Computed values

gaseous WCl5(OSiMe3)⁻, doublet, anion of: pentachloro(trimethylsiloxo)tungsten / ωB97X-D3(BJ) / highest Hirshfeld spin population on one Cl atom 0.06 / Hirshfeld spin population on the trimethylsiloxo ligand -0.01
a-ZrO2 on a-Al2O3, Zr atom (bonded to 5 O at 2.05 to 2.14 Å; 2.5 Å from the defect's centre; 0.9 Å into the amorphous ZrO2 from the interface) at an O vacancy (charge -1; spin moment 1 μB; 1.9 Å into the amorphous ZrO2 from the interface) in a stack / PBEsol ΔSCF on HSE06 geometries (remark: atoms' shifts narrowly missed their lab check; one small model of the interface) / initial-state part of the Zr 3d shift (relative to the mean line inside the amorphous ZrO2 without the defect) -0.96 eV
4-atom Nb cluster on θ-TaN(0001) with a full layer of NH in the sites of the next N, lowest form found, unreacted with the surface / r2SCAN+rVV10 (remark: this method missed its lab check; a larger cell may hold a lower, longer shape; rests on an intact structure that is metastable against reacting with the surface; the program warned about an electronic state; the slab's magnetism may be an artefact; an idealized termination) / binding energy per atom against isolated adatoms (positive if bound) -0.22 eV / energy to detach one atom as an isolated adatom 0.68 eV / energy per atom relative to the bulk metal 1.85 eV / binding energy per atom against free atoms (positive if bound) 4.91 eV / energy to split into adsorbed clusters of 2 and 2 atoms 0.28 eV
nitrogen in-diffusion at the stepped Rh(211) surface, 1.4 N atoms/nm², from its most stable site up to 2.15 Å deep to that 2.15 to 4.3 Å deep / BEEF-vdW on rescaled rev-vdW-DF2 geometries (remark: not checked against measurements; not the effective barrier, as the route passes a lower minimum that would trap the atom) / energy of the saddle point relative to the starting site (without zero-point energy) 2.11 eV